Simulation summary

Cu16Gd15LaO48 (space group R32, rhombohedral) / r²SCAN+U / enthalpy of formation -2.2 eV per atom
Th4C3(0001) surface (space group R-3m, rhombohedral) / r²SCAN+D4 / surface energy per unit area 0.8 J m-2